Within r²SCAN, MgTiGa2 (space group P4/mmm) (remark: without LO-TO splitting) is found to have a highest zone-center phonon frequency of 328 cm-1.
LiPd2Pt (space group #123) was studied in WC, where its calculated band gap equals 0.0 eV.
Within SevenNet-l3i5 (machine-learned potential), CuRuP (space group #216) is found to have a shear modulus (Hill average) of 22.33 GPa, a Young's modulus (Hill average) of 63.99 GPa, an elastic constant C11 of 233.7 GPa, an elastic constant C12 of 121.8 GPa, an elastic constant C44 of 10.72 GPa and a Poisson's ratio (Hill average) of 0.433.
Within LDA, Ca4AsSeSCl (space group I-4m2) is found to have a volume of 24 Å³/atom.
ordered CdS0.25Se0.5Te0.25 (space group #121) was studied in PET-OMat-S (machine-learned potential), where its bulk modulus equals 44 GPa.
Within PBEsol, ordered HgSe0.75Te0.25 (space group #8) is found to have a lowest optical phonon at the zone centre (negative if imaginary) of 16.29 cm⁻¹.
Pb2CsF5 (space group #139) was studied in HSE06+BSE, where its refractive index at 589 nm with excitons equals 2.021.
AcNaSeTe (space group #160) was studied in PBEsol, where its lowest optical phonon at the zone centre (negative if imaginary) equals 84.10 cm⁻¹, its mean electronic relative permittivity equals 6.401, its long-wavelength refractive index (mean over directions) equals 2.530 and its birefringence (extraordinary less ordinary index) equals -0.258.
BaO3 (space group #41) (P = 5 GPa) was studied in HSE06, where its volume equals 16 Å³/atom.
Within HSE06, AuInTe4 (space group C2/m) (-3% biaxial strain in the (001) plane) is found to have a lowest optical phonon at the zone centre (negative if imaginary) of 39.01 cm⁻¹.
BFCl2 (space group #63) (P = 6 GPa) was studied in rVV10, where its lowest optical phonon at the zone centre (negative if imaginary) equals 76.53 cm⁻¹.
IrGe (space group #198) was studied in r²SCAN, where its density of states within about 0.2 eV of the Fermi level equals 0.167 states/eV per atom.